Computed values

isolated K⁰–Pb⁰ atom pair, b = 0 trajectory on the lowest electronic state found, as a function of relative translational energy / scalar-relativistic CCSD(T) (remark: not checked against measurements; lacks spin-orbit coupling, which matters here) / internuclear separation at closest approach for E = 1 eV 2.371 Å / internuclear separation at closest approach for E = 3 eV 2.169 Å / internuclear separation at closest approach for E = 10 eV 1.828 Å / internuclear separation at closest approach for E = 30 eV 1.506 Å / internuclear separation at closest approach for E = 100 eV 1.169 Å
an isolated pair of neutral Ga and Pb atoms, lowest electronic state found, head-on collision, by centre-of-mass energy / scalar-relativistic PBE0 (remark: not checked against measurements) / internuclear separation at closest approach for E = 300 eV 0.928 Å / internuclear separation at closest approach for E = 1000 eV 0.685 Å / internuclear separation at closest approach for E = 3000 eV 0.504 Å
isolated Zn⁰–Ge⁰ atom pair, b = 0 trajectory on the lowest electronic state found, as a function of relative translational energy / scalar-relativistic LDA (remark: not checked against measurements) / internuclear separation at closest approach for E = 1000 eV 0.568 Å / internuclear separation at closest approach for E = 3000 eV 0.3959 Å
isolated Y⁰–Zr⁰ atom pair, b = 0 trajectory on the lowest electronic state found, as a function of relative translational energy / scalar-relativistic LDA (remark: not checked against measurements) / internuclear separation at closest approach for E = 1 eV 1.834 Å / internuclear separation at closest approach for E = 3 eV 1.762 Å / internuclear separation at closest approach for E = 10 eV 1.619 Å / internuclear separation at closest approach for E = 30 eV 1.418 Å / internuclear separation at closest approach for E = 100 eV 1.154 Å / internuclear separation at closest approach for E = 300 eV 0.905 Å